At the TM level, monoclinic Ag1 As1 Pb1 S3(001) (P2₁/c) (thickness t = 10.8 Å) shows an ionisation energy of 5.44 eV. At the PBEsol level, the (100) surface of GaAl4As3Sb2 (I-4m2) (4.2 Å film) shows an ionisation energy of 5.13 eV. According to PBEsol, tetragonal Cl4 Cu2 Zn1(101) (I4̄2m) (thickness t = 14.2 Å) has an ionisation energy of 5.67 eV. According to PBEsol, monoclinic Ge2 Se1 Sn1 Te2(010) (Cm) (thickness t = 6.3 Å) has an ionisation energy of 4.61 eV. At the r2SCAN+D3(BJ)-ATM level, scheelite LuVO₄(101) (thickness t = 9.0 Å) shows an ionisation energy of 6.39 eV. According to r2SCAN, monoclinic O7 Sc2 Zr2(010) (C2/m) (thickness t = 13.3 Å) has an ionisation energy of 6.98 eV. According to r2SCAN+rVV10, orthorhombic Ge1 O2(010) (Pna2₁) (thickness t = 7.2 Å) has an ionisation energy of 8.13 eV. At the PBEsol level, tetragonal Na4 O5 U1(001) (I4/m) (thickness t = 6.9 Å) shows an ionisation energy of 3.97 eV. According to rSCAN, a sheet of ordered InSe₀.₅S₀.₅ has an ionisation energy of 6.44 eV. According to HSE06, tetragonal Ag5 Br1 F4(100) (I4/m) (thickness t = 11.7 Å) has an ionisation energy of 6.24 eV. According to HISS+SOC, the (110) surface of Cs2RbAsF6 (Fm-3m) (6.6 Å film) has an ionisation energy of 6.62 eV. According to r2SCAN, triclinic Ba1 Cr1 F8 Sr2(110) (P1̄) (thickness t = 3.5 Å) has an ionisation energy of 5.11 eV. At the PBEsol level, tetragonal S1 Se2 Zn3(100) (I4̄m2) (thickness t = 7.8 Å) shows an ionisation energy of 5.75 eV. According to HSE06, the (010) surface of Ba2GeO2S2 (P21/m) (15.3 Å film) has an ionisation energy of 6.30 eV. According to PBEsol+D3(BJ), a sheet of o-SiP₂ (Pnma) (3 monolayers) has an ionisation energy of 5.56 eV. At the r2SCAN+rVV10 level, monoclinic O8 Pd3 Zn2(100) (C2/m) (thickness t = 9.4 Å) shows an ionisation energy of 7.13 eV. According to PBEsol, rhombohedral ordered Mg₀.₂Hg₀.₆Zn₀.₂Te(112̄0) (R3m) (thickness t = 4.5 Å) has an ionisation energy of 5.24 eV. At the r2SCAN level, monoclinic Ba1 Co1 O8 Te2(100) (C2/m) (thickness t = 4.2 Å) shows an ionisation energy of 6.43 eV. According to TM, the (001) surface of RbInPo (Cmcm) (13.8 Å film) has an ionisation energy of 3.37 eV. At the LDA level, a sheet of HfZr2S6 shows an ionisation energy of 6.60 eV. At the TASK level, rhombohedral Cd1 In1 P1 S1(112̄0) (R3m) (thickness t = 8.3 Å) shows an ionisation energy of 5.89 eV. According to N12, the (11-20) surface of RbCdInCl6 (P312) (13.3 Å film) has an ionisation energy of 7.18 eV. At the HSEsol level, monoclinic Ag1 In1 Mg2 S4(010) (Cm) (thickness t = 10.1 Å) shows an ionisation energy of 6.22 eV. At the EV93 level, orthorhombic ordered Si₀.₅Ge₀.₂₅Sn₀.₂₅(010) (Fmm2) (hydrogen-terminated film, 14.5 Å thick) shows an ionisation energy of 4.07 eV. According to HLE16, orthorhombic ordered ZnS₀.₆Se₀.₄(100) (Imm2) (thickness t = 7.7 Å) has an ionisation energy of 7.65 eV. According to BEEF-vdW, rhombohedral As4 B1 Ga4 Sb1(112̄0) (R3m) (thickness t = 3.9 Å) has an ionisation energy of 5.48 eV. According to sX-LDA, orthorhombic Cl1 Mn1 S2 Sb1(010) (Pnma) (thickness t = 5.7 Å) (remark: not the ground state) has an ionisation energy of 6.30 eV. According to r2SCAN+rVV10, a sheet of monoclinic Se2 Te1 (C2/m) (4 monolayers) has an ionisation energy of 4.91 eV. At the r2SCAN level, monoclinic Fe1 S1 Se1(010) (P2₁/c) (thickness t = 13.8 Å) shows an ionisation energy of 5.13 eV. At the r2SCAN+rVV10 level, a sheet of ordered MoSe₁.₆Te₀.₄ shows an ionisation energy of 5.44 eV. According to r2SCAN, monoclinic La1 S3 Y1(110) (P2₁/m) (thickness t = 10.6 Å) has an ionisation energy of 6.08 eV. According to HSE06+D3, a sheet of SnTeS4 (C2/m) (1 layer) has an ionisation energy of 6.27 eV.